Calculated properties

compound, space group, system, method, remark, result
"hydroxylated α-cristobalite SiO₂(101) (single silanols, 4.9 OH/nm²)", -, "reaction O-GaMe2* + AcOH → O-GaMe(OAc)* + CH4 (co-reactant's ligand exchange; following O-H* + GaMe3 → O-GaMe2* + CH4; the grafted Ga is bonded to one O and one OH of the surface), lateral cell size 1.63 nm²", r²SCAN+rVV10, charges from the smooth valence density, Bader charge on the reacting Ga atom in the transition state 1.59 e; Bader charge on the reacting C atom in the transition state -0.55 e; Bader charge on the reacting H atom in the transition state 0.45 e
tantalum nitride Ta₄N₅, "I4/m, #87", "B bound to the N vacancy, energetically preferred site on the N sublattice", RPBE on rescaled r²SCAN geometries, not checked against measurements, base-10 logarithm of the number of vacancies per host atom needed to bind half of the boron atoms at 100 °C -47.5; base-10 logarithm of the number of vacancies per host atom needed to bind half of the boron atoms at 400 °C -26.3; base-10 logarithm of the number of vacancies per host atom needed to bind half of the boron atoms at 800 °C -16.5
reaction Ir(CH3C(O)CHC(CH2)O)(acac)* → Ir(acac)* + CH3C(O)CHC(CH2)O* on Si-terminated IrSi(011) (axes b < a < c), -, acac: acetylacetonate, RPBE//rev-vdW-DF2, "the barrier may be far too high, as the path may not begin at the reactant's lowest pose", barrier height from the adsorbed reactant to the transition state 0.52 eV
sinoite (disilicon dinitride oxide), -, "pair made of C incorporated on the N sublattice and C incorporated on the N sublattice, charge 0, spin 1, about C1 symmetry, nucleus: Si with 1 O at 1.62 Å, 1 N at 1.72 Å and 2 C at 1.81 to 1.82 Å, 1.82 Å from the atom with the most spin", DD-PBE0 on HSE06 geometries, -, Voronoi atomic spin population ρ 0.032 electrons
amorphous In-Ga-Zn-O (In:Ga:Zn = 4:1:1), -, "O atom (bonded to 3 In and 1 Ga; 3.15 Å from the defect) at an O vacancy (charge +2; the missing O was bonded to 2 In and 1 Ga; nearest metals In at 2.5 Å, Ga at 2.6 Å, In at 2.6 Å, In at 3.2 Å and In at 3.5 Å)", LAK on r²SCAN geometries, "such values missed their lab check; a learned potential made the glass; the sign means little, as η is near 1", C_Q(¹⁷O) -2.29 MHz
intact Hf–O bond close to the HfO₂/GaAs(110) interface, -, "1.8 Å into the amorphous HfO2 from interface 1, the upper (110) face of GaAs against HfO2, total charge 0, reaction: Hf-O + H2 → Hf-H + H-O", hybrid DFT (HSE06), one path at one site in one model; the products have a lower arrangement; not checked against measurements, reverse energy barrier 0.34 eV
4H-silicon carbide, -, "pair made of a C-on-Si antisite and Cl incorporated on the C sublattice, C_h–Si_k site pair, total magnetization 0 μ_B (q = +1) and 1 μ_B (q = 0)", DD-r²SCAN, "from an extrapolated curve; such barriers missed their lab check, and real ones can be far lower", "classical thermal barrier for electron capture from the 1D configuration-coordinate model, starting charge state +1 0.01 eV"
Re, P63/mmc, "free-standing 1.12 nm thick (0001) film, 5 atomic layers", RPBE on rescaled r²SCAN geometries, -, density of states at the Fermi level 0.855 states/(eV atom)